First-principles data

compound, space group, method, result
cubic HfMnCo4, F-43m, r2SCAN, magnetization M 1.58 μ_B/atom
tetragonal Y2IrPt3Ge4, P-4m2, r2SCAN, Y 4d orbital occupancy per atom 2.0; occupied Y 4d band center relative to the Fermi level -2.88 eV; Ir 5d orbital occupancy per atom 8.1; occupied Ir 5d band center relative to the Fermi level -3.31 eV; Pt 5d orbital occupancy per atom 8.9; occupied Pt 5d band center relative to the Fermi level -4.29 eV